transition-state theory on rev-vdW-DF2//r2SCAN+rVV10 run on amorphous Al2O3 surface with an OH density of 7.2 nm⁻², reaction O-H* + Mo(MeCp)(CO)2(NO) → O-Mo(CO)2(NO)* + MeCpH (Mo(MeCp)(CO)2(NO) = dicarbonyl(methylcyclopentadienyl)(nitrosyl)molybdenum), supercell area 1.11 nm², p_gas = 10 Pa (remark: this method missed its lab check on sticking probabilities; a higher saddle may lie on the way; crowded by its periodic images; one patch of a glass that a learned potential made; the slab has a lower form; with estimated vibrations) finished: log10(r_net / s⁻¹) per site at 150 °C, competing reactions neglected = -6.1, log10(r_net / s⁻¹) per site at 250 °C, competing reactions neglected = -5.0, log10(r_net / s⁻¹) per site at 350 °C, competing reactions neglected = -4.5, log10(r_net / s⁻¹) per site at 450 °C, competing reactions neglected = -4.1
HSE06-D3(BJ)//r2SCAN+rVV10 run on Si(111) terminated with one F per outermost Si atom, etch step (*Si)3SiF + FNO(g) → (*Si)2SiF2 + *Si(NO) (FNO breaking the Si-Si back bond), in-plane supercell area: 1.15 nm2 (remark: not checked against measurements; other bonds change too) finished: reaction energy relative to the separated reactants = -2.60 eV
transition-state theory on RPBE//r2SCAN+rVV10 run on Si(001)-(2×1) with all other surface sites capped by H, reaction SiH3Cl(g) → SiH3* + Cl* (dissociative adsorption; SiH3 goes to the Ge atom and Cl to the Si atom) at neighbouring atoms of two dimers in one row (bare Si and bare Ge), 2.36 nm² simulation cell (remark: r2SCAN+rVV10 missed its lab check on barriers) finished: decadic logarithm of the rate per available site in 1/s, from the gas phase over the barrier, at 1 Torr and 400 °C = -1.1, decadic logarithm of the rate per available site in 1/s, from the gas phase over the barrier, at 1 Torr and 600 °C = -0.3, decadic logarithm of the rate per available site in 1/s, from the gas phase over the barrier, at 1 Torr and 800 °C = 0.2, decadic logarithm of the rate per available site in 1/s, from the gas phase over the barrier, at 1 Torr and 1000 °C = 0.6
hybrid DFT (HSE06) run on alpha-quartz silica, aluminum in an interstitial position (remark: a lower state may be missing; the host's gap may be too narrow; this method missed its lab check) finished: E(+/3+) - E_VBM = 3.31 eV, E_CBM - E(+/3+) = 4.50 eV, E(−/+) - E_VBM = 5.83 eV, E_CBM - E(−/+) = 1.98 eV
r2SCAN+rVV10 run on ZnMe2 adsorbed on fluorinated monoclinic HfO2(-111), with 18.3 F per nm², associative (non-dissociative) adsorption at 0.76 nm⁻² (remark: the surface is metastable, as it has a lower form) finished: minimum nonbonded Zn(ads)···F(surf) distance = 2.89 Å, largest adsorption-induced change in Zn-C bond length = 0.011 Å
RPBE//r2SCAN+rVV10 run on β-Ga2O3 (010), clean surface, reaction Ga* + BF3(g) → [1 B in Ga's place]* + GaF3(g) at a top Ga atom (originally bonded to 3 O), in-plane supercell area: 1.37 nm2 (remark: not checked against measurements; the surface is metastable, as it has a lower form) finished: ΔE_conv = 0.16 eV
RPBE ΔSCF on r2SCAN+rVV10 geometries run on adsorbate-free Cu (111) facet, O atom (bonded to C, and to Cu of the surface) of intact adsorbed MeCHO, 1.14 nm⁻² coverage (remark: not checked against measurements) finished: core-level O 1s binding-energy shift (relative to O bonded to C in gaseous MeCHO, after adding the adsorbate-free surface's work function) = -2.15 eV
HSE06-D3(BJ) on r2SCAN+rVV10 geometries run on WSe2 (bottom)/WSSe (top) bilayer with stacking sequence AbA CbC and Se-W-S planes in ascending order, stacking sequence read from the bottom up, capital letters denote anions, lattice-matched by strain (remark: not checked against measurements) finished: electrostatic potential of the top vacuum region relative to the bottom one = -728.1 mV
RPBE//r2SCAN+rVV10 run on Al(111) with 8.2 H per nm² on its terrace, etch step *AlH + *H → AlH2(g) (the Al is an adatom, and takes H from the terrace), 1.10 nm² cell (remark: not checked against measurements) finished: activation energy = 0.16 eV, barrier for the reverse step, starting from the adsorbed products = 0.53 eV
r2SCAN+rVV10 with HSE06 band edges run on 2H-molybdenum diselenide, magnesium-for-molybdenum substitution, dopant-favourable growth limit, (Δμ_Mg, Δμ_Mo) = (-2.88, -2.13) eV with respect to the elements (remark: not checked against measurements) finished: formation energy (charge 0, Fermi level at VBM) = 3.54 eV, formation energy (charge -1, Fermi level at VBM) = 3.89 eV, formation energy (charge -2, Fermi level at VBM) = 4.88 eV, formation energy ΔEf with the Fermi level at the center of the bandgap = 3.19 eV
r2SCAN on r2SCAN+rVV10 geometries run on organosilicate glass (SiCOH) with CH3/Si = 2/3 (Si27C18O45H54 model), reaction Si-O + HF → Si-F + H-O of one molecule with one Si-O bond, cleavage of one 1.64 Å bond chosen for a low-lying product, between an attacked Si bonded to 3 O and 1 C and a leaving O bridging 2 Si at an angle of 134° (remark: not checked against measurements; the glass is a bond-switching model) finished: reactant complex energy with respect to the isolated molecule and the empty glass = -0.28 eV
PBEsol + Boltzmann transport with a constant mean free path run on beta-yttrium trialuminide, r²SCAN geometry (remark: not checked against measurements) finished: orbital magnetoresistance with the field perpendicular to the current (three-axis average, field × mean free path = 100 T nm) = 2.7 %, orbital magnetoresistance with the field perpendicular to the current (three-axis average, field × mean free path = 1000 T nm) = 65 %, three-axis-averaged longitudinal orbital magnetoresistance at Bλ = 100 T·nm = 1.4 %, three-axis-averaged longitudinal orbital magnetoresistance at Bλ = 1000 T·nm = 36 %
r2SCAN ΔSCF run on low-density amorphous structure of InGaZnO4 at 5.53 grams per cubic centimetre, O atom (of a hydroxyl; neighbours Ga at 2.03 Å (which has 5 O), In at 2.08 Å (4 O); H at 0.981 Å; 0.98 Å from the defect) at interstitial H (charge +1; as a hydroxyl; nearest metals Ga at 2.4 Å, In at 2.7 Å, Ga at 2.8 Å, Zn at 2.9 Å and In at 3.5 Å) (remark: a learned potential made the glass; without the cell's charged background, about 0.2 eV higher per unit of positive charge) finished: O 1s binding energy relative to the average for oxygen in the defect-free film = 2.01 eV
DFT (r2SCAN) run on bcc W(100) with one adsorbed S atom per cell, 161 Å² surface cell (remark: the bare face reconstructs in this cell) finished: d_W-S (mean, added atom–substrate bonds) = 2.57 Å
hybrid DFT (HSE06) run on cubic indium phosphide (F-43m), phosphorus interstitial, charge 0, spin 1/2, about Cs symmetry, nucleus: P with 1 P at 2.13 Å and 3 In at 2.45 to 2.94 Å, part of the defect and with the most spin (remark: the isotropic part lacks core polarization) finished: ³¹P principal hyperfine coupling constant (smallest in magnitude) = -145 MHz, ³¹P hyperfine parameter Ayy (principal value of intermediate magnitude) = -151 MHz, ³¹P principal hyperfine coupling constant (largest in magnitude) = 425 MHz
PBE0-D3(BJ) run on gaseous CoCp(CO)(py), py: pyridine (remark: a ground state's spin is unsure) finished: d_min(Co-C), central atom to ligand = 1.787 Å, maximum centre–ligand Co–C bond distance = 2.264 Å, interatomic distance between the central cobalt atom and the nitrogen atom of the ligand = 2.159 Å, intrinsic atomic orbital charge on the central Co = 0.86 e, QTAIM charge on the central Co = 0.79 e
harmonic transition-state theory on r2SCAN+rVV10//rev-vdW-DF2 run on reaction Rh(acac)(CO)* → Rh(CO)* + acac* on Si-terminated MnP-type RhSi(011) (axes b < a < c), acac: acetylacetonate (remark: the same calculation in rev-vdW-DF2 missed its lab check on barriers) finished: base-10 logarithm of the forward reaction rate constant in s⁻¹ at 200 °C = 1.1, base-10 logarithm of the forward reaction rate constant in s⁻¹ at 300 °C = 3.1, base-10 logarithm of the forward reaction rate constant in s⁻¹ at 400 °C = 4.5, base-10 logarithm of the per-site reverse rate constant in s⁻¹ at 300 °C and unit coverages = 4.4
r2SCAN-D4//ωB97X-D3(BJ) run on the gas-phase dissociation CoCp(CO)(N2) → CoCp(N2) + CO (remark: not checked against measurements; a ground state's spin is unsure) finished: BDE(0 K) = 1.78 eV
DFT (r2SCAN) run on amorphous indium zinc oxide (In:Zn = 2:1 in atomic ratio) with interstitial oxygen, charge state q = -1, O with In neighbors at 2.09 Å, 2.15 Å and 2.18 Å (remark: a learned potential made the glass) finished: Bader charge on that O atom = -1.02 e
DD-RSH-CAM run on quartz-type germania, aluminum-for-germanium substitution finished: nearest-neighbor Al-O distance (charge state +3) = 1.67 Å, aluminum displacement from the lattice site in the +3 charge state = 2.10 Å, nearest-neighbor Al-O distance (charge state 0) = 1.68 Å, aluminum displacement from the lattice site in the 0 charge state = 0.21 Å, nearest-neighbor Al-O distance (charge state -1) = 1.72 Å, aluminum displacement from the lattice site in the -1 charge state = 0.03 Å
r2SCAN+rVV10 run on (010) face of orthorhombic NiSi (Pnma, b shortest), initially bare, with chlorine adsorbed at an areal density of 14.2 atoms nm⁻², reaction HCl(g) → Cl(surface) + 1/2 H2(g), in-plane supercell area: 1.13 nm2 (remark: not checked against measurements; a rebuilt layer, which a real surface needn't reach; the starting surface has a lower form) finished: average ΔE of reaction over the coverage range from zero to the present coverage = -0.89 eV
r2SCAN+rVV10 run on a-CaMgSi2O6, reaction Ca-O + H2O → Ca-OH + H-O of one molecule with one Ca-O bond, at one 2.24 Å bond picked for a low transition state, with the attacked Ca bonded to 5 O, and the leaving O to 1 Si, 1 Mg and 1 Ca at angles of 99° and 107° to the bond (remark: this method missed its lab check on reaction energies; a learned potential made the glass; other bonds change too; the search is unsure in glasses with a metal; the attacked bond doesn't fully break) finished: ΔG of reaction at 25 °C, 1 bar per gas = -0.44 eV, ΔG of reaction at 400 °C, 1 bar per gas = 0.22 eV, ΔG of reaction at 900 °C, 1 bar per gas = 1.06 eV
LDA on r2SCAN+rVV10 geometries run on N-for-O substitution at the (100)-plane 180° ferroelectric domain wall in o-phase (Pca2_1) ZrO2, with the tetragonal pattern reversed and the polar layers in register, charge -1, defect at (0.25, 0.25, 0.25) of the non-polar parent's cell, 4-fold O site, one defect per 51 Å² of wall (remark: not checked against measurements; uncorrected for its images' field, which can attract the wall) finished: trapping energy of the defect at the domain wall, positive if attractive = -0.005 eV, abs(ΔE) between the two domains = 0.002 eV
DD-PBE0 on HSE06 geometries run on 4H-SiC (P63mc), Si on C's site next to a vacancy of C, 4H polytype, charge +1, spin 1/2, on the quasi-cubic site of C and the quasi-cubic site of C, about C1 symmetry, nucleus: Si with 2 C at 1.89 Å and 2 Si at 2.20 to 2.56 Å, 3.2 Å from the atom with the most spin finished: local spin population from Voronoi analysis = 0.107 electrons
ωB97M-V//ωB97X-D3(BJ) run on gas-phase dissociative electron attachment e⁻ + SnHMe3 → SnMe3 + H⁻ (remark: not checked against measurements) finished: thermodynamic energy threshold E_thr at 0 K = 2.48 eV
r2SCAN-D4//ωB97X-D3(BJ) run on gaseous BeMe2, name: dimethylberyllium (remark: not checked against measurements) finished: IE_v = 10.12 eV, AIE = 9.65 eV
scalar-relativistic MP2 run on an isolated pair of neutral W and Hg atoms, lowest electronic state found, relative to the separate atoms (remark: not checked against measurements; lacks spin-orbit coupling, which matters here) finished: interaction energy at a separation of 2.2 Å = 1.459 eV, interaction energy at a separation of 2.4 Å = 0.140 eV, interaction energy at a separation of 2.6 Å = -0.339 eV, interaction energy at a separation of 2.8 Å = -0.453 eV
ωB97M-V//ωB97X-D3(BJ) run on gaseous Ru(EtCp)2, name: bis(ethylcyclopentadienyl)ruthenium (remark: not checked against measurements) finished: AIE = 6.88 eV
rev-vdW-DF2 run on loss of one H atom from adsorbed Rh(CH2CHCH2)3 to the Rh(111) surface, leaving Rh(CH2CHCH2)2(CH2CHCH)* and H*, at a NH precoverage of 5.7 per nm², periodic surface cell of 1.57 square nanometres (remark: this method missed its lab check on clean surfaces' barriers; the barrier may be too low, as DFT didn't follow the whole path; DFT didn't follow the whole path) finished: energy barrier for the surface reaction from the adsorbed initial state = 0.92 eV
PBE0-D3(BJ)//ωB97X-D3(BJ) run on gaseous Mo(PMe3), name: (trimethylphosphine)molybdenum (remark: not checked against measurements) finished: anion vertical electron detachment energy (VEDE) = 0.06 eV
LC-ωPBE-D3(BJ)/SMD//B3LYP-D4 with no outer waters and a literature proton hydration energy run on the aqueous equilibrium [Zr(OH)5(H2O)]⁻ ⇌ [Zr(OH)6]²⁻ + H⁺ (remark: the same calculation in ωB97M-V/SMD missed its lab check; the method's mean absolute error on like measurements is 4.1 log units) finished: pK_a at 25 °C = 15.8
r2SCAN+SOC + Boltzmann transport with a constant mean free path run on HfSb (Cmcm), crystal structure from r²SCAN, cell edges a, b, c in order of increasing length (remark: the same calculation in r2SCAN missed its lab check; the mean Hall coefficient's sign depends on the scattering that is assumed) finished: ordinary Hall coefficient for B ∥ a and ωcτ ≪ 1 at 295 K (RH < 0 for electrons) = 0.571 ×10⁻¹⁰ m³/C, ordinary RH at 295 K (H ∥ b, low-field limit, negative if electron-like) = 7.10 ×10⁻¹⁰ m³/C, low-field ordinary Hall coefficient RH at 295 K for B ∥ c = 2.61 ×10⁻¹⁰ m³/C, orientationally averaged weak-field ordinary Hall coefficient at 295 K = 3.43 ×10⁻¹⁰ m³/C